r2SCAN+rVV10 with HSE06 band edges gives the F_Te defect in monoclinic CuMgInTe3 in Cm, No. 8 (site 2a at 0.84 0 0.6) a number of unpaired electrons (q = +1) of 0.00, a number of unpaired electrons (q = 0) of 1 and a number of unpaired electrons (q = -1) of 0.00.
r2SCAN with HSE06 band edges gives the N_S defect in orthorhombic CaIn2S4 in Cccm, No. 66 (site 8l at 0.21 0.93 0) (remark: further charges may be stable) a number of unpaired electrons (q = +2) of 1, a number of unpaired electrons (q = +1) of 0.00 and a number of unpaired electrons (q = -1) of 0.00.
r2SCAN with HSE06 band edges predicts that N on O's site in Cu2ScInO4 in P-3m1 (site 2d at 1/3 2/3 0.41) (remark: further charges may be stable) has a number of unpaired electrons (q = 0) of 1 and a number of unpaired electrons (q = -1) of 0.00.
r2SCAN with HSE06 band edges predicts that the O_i defect in cubic Sr(NO3)2 in Pa-3, No. 205 has a number of unpaired electrons (q = +1) of 1, a number of unpaired electrons (q = 0) of 0.00, a number of unpaired electrons (q = -1) of 1 and a number of unpaired electrons (q = -2) of 0.00.
r2SCAN with HSE06 band edges predicts that the Y_Ba defect in tetragonal Ba3Y2O6 in I4/mmm, No. 139 (site 2a at 0 0 0) (remark: further charges may be stable) has a number of unpaired electrons (q = +1) of 0.00 and a number of unpaired electrons (q = 0) of 1.
r2SCAN with HSE06 band edges gives the Be_Si defect in 3C-SiC (remark: further charges may be stable) a number of unpaired electrons (q = -1) of 1 and a number of unpaired electrons (q = -2) of 0.00.
r2SCAN with HSE06 band edges gives the O_i defect in rhombohedral Ag3BO3 in R-3c, No. 167 (remark: further charges may be stable) a number of unpaired electrons (q = 0) of 2, a number of unpaired electrons (q = -1) of 1 and a number of unpaired electrons (q = -2) of 0.00.
r2SCAN with HSE06 band edges gives N on O's site in Lu2SiO5 in P21/c (site 4e at 0.29 0.06 0.3) a number of unpaired electrons (q = +1) of 2, a number of unpaired electrons (q = 0) of 1 and a number of unpaired electrons (q = -1) of 0.00.
r2SCAN with HSE06 band edges predicts that the S_F defect in monoclinic Ba2Mg3F10 in C2/m, No. 12 (site 4i at 0.37 0 0.26) (remark: further charges may be stable) has a number of unpaired electrons (q = +3) of 0.00, a number of unpaired electrons (q = +2) of 1, a number of unpaired electrons (q = +1) of 0.00, a number of unpaired electrons (q = 0) of 1 and a number of unpaired electrons (q = -1) of 0.00.
r2SCAN+rVV10 with HSE06 band edges gives the Pb_Bi defect in tetragonal BiOCl in P4/nmm, No. 129 a number of unpaired electrons (q = +1) of 0.00, a number of unpaired electrons (q = 0) of 1 and a number of unpaired electrons (q = -1) of 0.00.
r2SCAN with HSE06 band edges predicts that a vanadium atom occupying a Zn lattice site in tetragonal ZnBeSe2 in I-42d, No. 122 has a number of unpaired electrons (q = +1) of 2, a number of unpaired electrons (q = 0) of 3, a number of unpaired electrons (q = -1) of 4 and a number of unpaired electrons (q = -2) of 3.
r2SCAN+rVV10 with HSE06 band edges predicts that the Fe_Si defect in monoclinic Si2Se3S in Cm, No. 8 (remark: further charges may be stable) has a number of unpaired electrons (q = +1) of 3, a number of unpaired electrons (q = 0) of 4 and a number of unpaired electrons (q = -1) of 5.
r2SCAN+rVV10 with HSE06 band edges predicts that the O_Cl defect in triclinic TaI2Cl3 in P-1, No. 2 (site 2i at 0.1 0.78 0.61) has a number of unpaired electrons (q = +1) of 0.00, a number of unpaired electrons (q = 0) of 1 and a number of unpaired electrons (q = -1) of 0.00.
r2SCAN+rVV10 with HSE06 band edges gives Te on O's site in Rb5LiO2Te in P4/mmm a number of unpaired electrons (q = +1) of 1 and a number of unpaired electrons (q = 0) of 0.00.
r2SCAN+rVV10 with HSE06 band edges gives P on S's site in YAuS2 in R-3m a number of unpaired electrons (q = +1) of 2, a number of unpaired electrons (q = 0) of 1 and a number of unpaired electrons (q = -1) of 0.00.
r2SCAN with HSE06 band edges predicts that the Va_Ca defect in monoclinic Ca3Si8P14 in P21/c, No. 14 (site 4e at 0.33 0.15 0.83) (remark: further charges may be stable) has a number of unpaired electrons (q = 0) of 0.00, a number of unpaired electrons (q = -1) of 1 and a number of unpaired electrons (q = -2) of 0.00.